Simulation summary

ωB97M-V/SMD//B3LYP-D4 run on third transition state in the aqueous oxidation of the Si-Ge bond of SiH2(OH)-GeH3 (a cluster model of SiGe) by H2O2, 3 further explicit waters, etchant at 1 mol/L, multistep oxidation; at this point: Ge-O forms, Si-Ge breaks, O-O breaks and H transfer finished: Si-Ge WBO (bond to leaving group) = 0.69, IAO-derived charge of the silicon center = 1.02 e, intrinsic atomic orbital (IAO) charge of the departing germanium = 0.14 e
LAK on r²SCAN geometries run on amorphous mixed oxide of indium, gallium and zinc in the atomic proportions 1:1:4, O atom (bonded to 1 In and 3 Zn; 3.81 Å from the defect) at an O vacancy holding one H (charge +1; as H on metal; the missing O was bonded to 1 In, 1 Ga and 1 Zn; nearest metals In at 1.8 Å, Zn at 2.5 Å, Ga at 2.6 Å, In at 3.2 Å and Zn at 3.4 Å) (remark: such values missed their lab check; a learned potential made the glass; the sign means little, as η is near 1) finished: electric quadrupole coupling constant C_Q of the O-17 nucleus = -2.38 MHz
unimolecular rate theory on ωB97M(2)//PBE0-D3(BJ) run on gaseous Al(CH3CH(CH2)CH3)Br2, 10 Pa in 100 Pa N2 (remark: the same calculation in ωB97M-V missed its lab check on main-group rates) finished: log10 of the total rate of unimolecular breakdown in one step, in s⁻¹, at 100 °C = -5.0, log10 of the total rate of unimolecular breakdown in one step, in s⁻¹, at 200 °C = -1.3, log10 of the total rate of unimolecular breakdown in one step, in s⁻¹, at 300 °C = 1.2, log10 of the total rate of unimolecular breakdown in one step, in s⁻¹, at 400 °C = 2.9, decomposition temperature at a total one-step unimolecular rate of 0.01 s⁻¹ = 175 °C
r²SCAN run on the Si-terminated fluorite NiSi2(111) / about 10 Å of melt-quenched TiN / Si-terminated fluorite NiSi2(111) junction, the lowest in energy of 3 small samples, listed from the bottom up, close-packed rows parallel, the two leads twinned (remark: a learned potential made the glass) finished: q_Bader(Ti), interlayer average = 1.74 e, q_Bader(N), interlayer average = -1.73 e
r²SCAN on r²SCAN+rVV10 geometries run on amorphous HfO2 with 6.7 OH per nm², reacted XeF2 (split into Xe (with no bond to the surface) and 2 × F (on Hf)), coverage 0.84 per nm² (remark: one small patch, and a learned potential made the glass; other products may be lower) finished: change in vacuum level on adsorption (after minus before) = 0.53 eV
LAK on r²SCAN geometries run on Si-substituted InGaZnO4 (R3m, 25% of the Zn sublattice, 3.1×10²¹ cm⁻³), layered Ga/Zn ordering, periodically repeated neutral impurities, r2SCAN lattice of the pure host crystal, spin-orbit coupling not included (remark: not checked against measurements) finished: electron Fermi energy (EF − Ec) with the donors replaced by host atoms and their electrons compensated by jellium = 2.691 eV
rev-vdW-DF2//r²SCAN+rVV10 run on β-ZrF4(-111) surface, ligand transfer F* + SiHCl(CH3)2 → Cl* + SiHF(CH3)2, which hands Cl to a top Zr atom (originally bonded to 6 F), cell area 1.80 nm² (remark: r2SCAN+rVV10 missed its lab check on barriers; the barrier may be largely the molecule's release from another site) finished: energy barrier from the adsorbed state = 0.94 eV, transition state energy with respect to the separated reactants = 0.42 eV, reverse activation energy from the adsorbed products = 0.77 eV, overall barrier height with desorption, max(Ej − Ei) for state j after state i = 0.94 eV
r²SCAN+rVV10 run on a-SiO2 slab with 4.1 surface OH per nm², bis(cyclopentadienyl)dihydridomolybdenum adsorbed, supercell area of 1.45 nm² (remark: one patch of a glass that a learned potential made; the slab has a lower form) finished: shortest molybdenum–hydrogen distance, from the molecule to the surface = 2.73 Å, net Bader charge on the adsorbed molecule = 0.11 e
r²SCAN run on amorphous In-Ga-Zn oxide (In:Ga:Zn = 4:2:3), Ga atom (neighbours O at 1.89, 1.91, 1.93, 1.98 and 2.08 Å; nearest metal Zn at 2.85 Å; 3.33 Å from the defect) at interstitial H (charge +1; as a hydroxyl; nearest metals Ga at 2.4 Å, Zn at 2.5 Å, In at 2.5 Å, Zn at 2.7 Å and In at 2.7 Å) (remark: such values missed their lab check; a learned potential made the glass) finished: ⁷¹Ga quadrupole coupling constant (C_Q) = -15.2 MHz, asymmetry ηQ of the quadrupole coupling tensor = 0.62
ωB97X-D3(BJ) run on transition state of the gas-phase reaction Si(CH3)3(N(CH3)2) + Si(OH)(OSiH3)3 → Si(OH)(CH3)3 + Si(OSiH3)3(N(CH3)2), singlet path; second reactant: a molecular model of a lone silanol; surface modeled: silica finished: breaking silicon–nitrogen bond distance = 2.01 Å, Mayer bond index of the breaking Si···N bond = 0.64, breaking silicon–oxygen bond distance = 1.84 Å, Mayer bond index of the breaking Si···O bond = 0.71, incipient Si–O bond distance = 1.92 Å, Si–O Mayer bond order (forming bond) = 0.60
r²SCAN+rVV10 run on 3-atom Rh cluster on Ru(0001), with a full layer of H in fcc hollows, minimum-energy geometry found, adsorbate–surface reaction allowed (remark: this method missed its lab check; it reacts with the surface, and a lower structure may well be missing) finished: average adatom–adatom binding energy per atom of the cluster, isolated-adatom reference (positive = attractive) = 0.76 eV, formation energy per atom relative to the bulk metal = 1.03 eV, binding energy per atom relative to free atoms (positive = bound) = 4.76 eV
r²SCAN+rVV10 on r²SCAN geometries run on amorphous SiBCN with 8% H and one added In atom, Fermi level in the centre of the gap (remark: not checked against measurements; the glass is a bond-switching model; the guest binds to a flaw of the glass in some cells) finished: thermodynamically stable charge state = 1 e
r²SCAN run on amorphous InGaZnO4 of low density (5.53 g/cm³), O atom (bonded to 1 In, 1 Ga and 1 Zn; 2.79 Å from the defect) at an O vacancy holding one H (charge -1; as H on metal; the missing O was bonded to 4 In; nearest metals In at 1.9 Å, In at 2.0 Å, In at 2.5 Å, In at 2.7 Å and Ga at 3.6 Å) (remark: such values missed their lab check; a learned potential made the glass; metals trap two of the electrons, and in HSE06 such forms are almost never as stable as charge +1; includes a lasting rearrangement of the glass) finished: electric quadrupole coupling constant C_Q of the O-17 nucleus = 4.92 MHz, asymmetry ηQ of the quadrupole coupling tensor = 0.41
transition-state theory with Eckart tunneling on PW6B95-D3(BJ)//ωB97X-D3(BJ) run on gas-phase ligand exchange between TiBr4 and Al(C2H5)3 to form Ti(C2H5)Br3 and Al(C2H5)2Br (remark: not checked against measurements; overstated, as the saddle lies below the reactants) finished: base-10 logarithm of the limiting high-pressure rate constant k∞ in cm³ molecule⁻¹ s⁻¹ at 100 °C = -12.5, base-10 logarithm of the limiting high-pressure rate constant k∞ in cm³ molecule⁻¹ s⁻¹ at 200 °C = -13.2, base-10 logarithm of the limiting high-pressure rate constant k∞ in cm³ molecule⁻¹ s⁻¹ at 300 °C = -13.6, base-10 logarithm of the limiting high-pressure rate constant k∞ in cm³ molecule⁻¹ s⁻¹ at 400 °C = -13.9
scalar-relativistic r²SCAN run on neutral O atom interacting with a neutral Mg atom in vacuum, lowest state found, positive when the dipole vector (− to +) points toward Mg finished: dipole moment with the atoms 0.3 Å apart = -0.24 D, dipole moment with the atoms 0.35 Å apart = -0.50 D, dipole moment with the atoms 0.4 Å apart = -1.40 D, dipole moment with the atoms 0.45 Å apart = -2.16 D, dipole moment with the atoms 0.5 Å apart = -2.61 D, dipole moment with the atoms 0.6 Å apart = -2.92 D
harmonic transition-state theory on r²SCAN+rVV10//rev-vdW-DF2 run on Si2H6(ads) → 2 SiH3(ads) on TaSi2(10-12) with Si termination (remark: the same calculation in rev-vdW-DF2 missed its lab check on barriers; it probably has a faster way to split; no saddle, as the path falls straight to the products) finished: log₁₀(k_−1/s⁻¹), reverse step, per site with θ = 1 for each reacting adsorbate, T = 300 °C = 6.9, reactive sticking coefficient at 300 °C (log10) = 0.0